First-principles data

| formula | symmetry | case | theory | result | measured |
|---|---|---|---|---|---|
| trigonal Hf₁₂MgN₆S₁₂ | P-31m | (0001) face | r2SCAN | electron work function 3.5 eV | - |
| B20 CoSi | P213 | - | HSE06 | calculated energy band gap 0.0 eV | - |
| C49 titanium disilicide | - | (150) face | r2SCAN | electron work function 4.5 eV | TiSi2 (Fddd): work function 4 eV (approximate mid-value of reported values) |
| alpha-hexacelsian (barium aluminosilicate) | - | - | r2SCAN | E_form -3.3 eV/atom | BaAl2Si2O8 (phase not stated): formation enthalpy -4222.1 kJ/mol (298 K) |
| orthorhombic Nb₃TaC₄ | Cmmm | (201) face, sites: 1 | RPA, on RPBE's structures | hydrogen adsorption energy in the random phase approximation 0.14 eV | - |
| CuIn31P31At | R3m | - | r2SCAN+rVV10 | K0 69 GPa | - |
| hexagonal Al₃Hf₂NaC₃Sb₂ | P6₃/mmc | - | r2SCAN | E_form -0.4 eV/atom | - |
| tetragonal Cu₄Ca₃BaN₄ | P-42m | - | r2SCAN | shear modulus μ 43 GPa; elastic modulus 112 GPa | - |